First-principles data

Compound, System, Functional, Remark, Harmonic wavenumber of the band's lowest mode [cm-1], Harmonic wavenumber of the band's highest mode [cm-1], Harmonic wavenumber (as seen by a field normal to the surface) [cm-1], Harmonic wavenumber (as seen by a field parallel to the surface) [cm-1]
α-cristobalite SiO2(101) with 4.9 single silanols per nm², "band of the antisymmetric deformation of CH3 bonded to Si (6 modes per cell) at the reacting site before the step O-SiMe3* + SiH(NMe2)3 → O-SiH(NMe2)2* + SiMe3(NMe2) (earlier: SiMe3(NMe2) binds at O-H and loses NMe2 as HNMe2), 1.6 nm² cell", r²SCAN+rVV10, such values missed their lab check in r2SCAN+rVV10, 1434, 1465, 1460, 1449